{"compound": "La3N2S", "space_group": "P-3m1", "method": "SevenNet-0 (machine-learned potential)", "remark": "without LO-TO splitting", "highest Γ-point phonon frequency [cm^-1]": 291}
{"compound": "CdHgS2", "space_group": "Pna21", "system": "(100) surface, 14.3 Å film", "method": "sX-LDA", "computed electronic band gap [eV]": 1.45}
{"compound": "rocksalt SrPo (001)", "system": "6.8 Å film", "method": "r2SCAN+SOC", "ionization potential [eV]": 4.08}
{"compound": "orthorhombic CuSc2S", "space_group": "Cmcm, no. 63", "method": "PBEsol", "formation energy [eV atom⁻¹]": -1.15}
{"compound": "hexagonal AlCrTi4N2 (11-20)", "space_group": "P-6m2, no. 187", "system": "5.9 Å film", "method": "PBEsol", "remark": "doubtful", "surface energy per unit area [J/m2]": 2.27}
{"compound": "hexagonal Ni7Ta", "space_group": "P-6m2, no. 187", "system": "neutral nitrogen interstitial (N_i), 24-atom cell, Ta-rich", "method": "r2SCAN", "formation energy [eV]": 0.27}
{"compound": "hexagonal Sn2Al3RuY3 (10-10)", "space_group": "P-62m, no. 189", "system": "12.4 Å film", "method": "vdW-DF2", "E_vac − EF [eV]": 3.07}
{"compound": "BaPtZn3", "space_group": "I4mm", "system": "In substituting for Zn (5-fold site), 1 in 15", "method": "r2SCAN", "a-axis lattice constant [Å]": 4.507, "c [Å]": 10.70, "mean dopant-site bond length (CN = 5) [Å]": 2.803, "relative change in volume per atom [%]": 1.895}